Simulation summary

With r2SCAN meta-GGA, we obtain for Zn9Ga2Al [P4/mmm, no. 123] a formation energy from the elements of 0.06 eV per atom.

Calculations on AsTe [I4/mmm, no. 139] with r²SCAN+rVV10 yield a formation energy from the elements of 0.11 eV per atom.

With r2SCAN meta-GGA, we obtain for Sr3ZnAl4 [Pmmn] a formation energy from the elements of -0.28 eV per atom.

Calculations on Ba4SrAl5Sn [P-6m2, no. 187] with r2SCAN meta-GGA yield an interband imaginary permittivity ε″ at 3 eV of 15 and an interband imaginary permittivity ε″ at 5 eV of 4.4.

Calculations on PbCd2ZnF8 [P2/m, no. 10] with r²SCAN shifted to the HSE06 gap yield a n(0) of 1.62, an electronic part of the relative permittivity (ε_el) of 2.63, a n at 589 nm of 1.64, an optical anisotropy Δn in the long-wavelength limit of 0.037, a birefringence Δn at 589 nm of 0.038 and an Abbe's number of 40.

Calculations on HfAuZn4 [P6/mmm, no. 191] with r2SCAN meta-GGA yield a formation energy from the elements of -0.24 eV per atom.

With r2SCAN meta-GGA, we obtain for LaAl8 [I4/mmm, no. 139] a cell volume per atom of 18.9 Å³ per atom.

Calculations on Cd3O2F2 [P21/c, no. 14] with r²SCAN shifted to the HSE06 gap yield a calculated absorption threshold measured from the band-gap energy of 0.20 eV, a photon energy at which the direct absorption coefficient reaches 10 μm⁻¹ of 3.57 eV, a direct optical absorption coefficient α at λ = 589 nm of 0.00 per μm and an ideal solar cell efficiency for a 0.5 μm thick absorber with direct absorption only of 9.3 %.

With r2SCAN meta-GGA, we obtain for CaIr2GeSi [I4mm, no. 107] a bulk modulus K of 141 GPa.

With r2SCAN meta-GGA, we obtain for Y6C2NS3 [C2/m] a Fermi-level DOS projected onto Y 4d orbitals (per eV per Y atom) of 0.26, a Fermi-level DOS projected onto C 2p orbitals (per eV per C atom) of 0.058, a Fermi-level DOS projected onto N 2p orbitals (per eV per N atom) of 0.032 and a Fermi-level DOS projected onto S 3p orbitals (per eV per S atom) of 0.035.

With r2SCAN meta-GGA, we obtain for Ti3Pt7 [C2/m, no. 12] a Fermi-level DOS projected onto Ti 3d orbitals (per eV per Ti atom) of 0.84 and a Fermi-level DOS projected onto Pt 5d orbitals (per eV per Pt atom) of 0.18.

With r²SCAN+rVV10, we obtain for CsK2CuS2 [Pnnm, no. 58] a conduction-band density-of-states effective mass of 0.52 m_0, a N_C (300 K) of 9.3e+18 per cm³, an energy separation between the two lowest conduction bands of 0.86 eV, an effective mass of holes of 3.7 m_0, a valence-band density-of-states effective mass of 8.4 m_0 and a valence band effective density of states N_v at 300 K of 6.2e+20 per cm³.